Simulation summary

PBEsol predicts that the band of the umbrella of GeH3 bonded to Ge (2 modes per cell) at the reacting site after the step Ge2H6(g) → GeH3* + GeH3* (at neighbouring atoms of two dimers in one row (bare Ge and bare Ge)) on Si(001)-(2×1):H surface (termination intact outside the sites involved) (lateral cell size 2.4 nm²) (remark: not checked against measurements; the product may have lower forms; rough, from few k-points) has an infrared intensity (per cell, summed over both in-plane directions) of 260 km/mol.

r²SCAN+rVV10 predicts that the band of the umbrella of SiH3 bonded to O (one mode per cell) at the reacting site after the step O-H* + SiH3(NiPr2) → O-SiH3* + HNiPr2 on α-cristobalite SiO2(101) surface with 4.9 single silanol groups per nm² (lateral cell size 1.6 nm²) (remark: not checked against measurements; the product may have lower forms) has an infrared intensity (per cell, field normal to the surface) of 210 km/mol.